- trigonal Zr₃Cr₈Al [P3m1]: r²SCAN D(E) averaged from about 0.4 eV below to about 0.4 eV above EF 0.942 states/eV per atom
- NaBeP [P-6m2]: HSE12s computed direct band gap 2.262 eV